Calculated properties

| Crystal | Symmetry | Functional | Result |
|---|---|---|---|
| Ag1 Mn1 S2 | P-1, #2 | r2SCAN | hole effective mass mh* at 16° from [010] 0.49 m₀; mh at 16° to the (100) plane normal 0.85 m₀; effective mass of holes at 12° to the ab-plane normal 1.4 m₀ |
| Mg1 O3 Pt1 | R3c, #161 | r2SCAN | in-plane (ab) hole effective mass 2.7 m₀; hole effective mass along c 1.2 m₀ |
| Br4 Cl1 In1 K4 | I4/m, #87 | r2SCAN+rVV10 | in-plane (ab) hole effective mass 9.5 m₀; hole effective mass along c 0.46 m₀ |
| C8H5BrCl3N3 | P21/m, #11 | r2SCAN+rVV10 | b-axis hole mass mh,b 6.7 m₀; hole mass mh at 7 degrees from [101] 35 m₀ |
| O4 Rb2 Ta1 Tl1 | I-4, #82 | r2SCAN | in-plane (ab) hole effective mass 5.5 m₀; hole effective mass along c 18 m₀ |
| C16H13ClN2O3 | Cc, #9 | r2SCAN+rVV10 | b-axis hole mass mh,b 3.4 m₀; mh at 13° to the (100) plane normal 14 m₀ |
| Ag1 Mo2 O13 P3 | P21/c, #14 | r2SCAN+U | effective mass of holes at 5° to the a-axis 1.4 m₀; effective mass of holes at 5° to the ab-plane normal 9.6 m₀ |
| ordered Hg0.5Zn0.5S | Pmn21, #31 | r2SCAN | m*h,a 0.29 m₀; hole effective mass along c 1.1 m₀; b-axis hole mass mh,b 25 m₀ |